{"formula": "Si2=N• dangling bond near the Si2N2O/Si(001) interface", "case": "3.2 Å into the amorphous Si2N2O from interface 2, total charge 0, reaction: N• + H2 → N-H + H", "xc": "HISS", "remark": "one path at one site in one model; only one step of a longer route, starting from an intermediate; not checked against measurements", "relative energy of the transition state (zero: separated neutral dangling bond and H2 gas molecule) [eV]": 0.71, "FS energy referenced to the separated reactants, neutral dangling bond and gas-phase H2 [eV]": -0.46}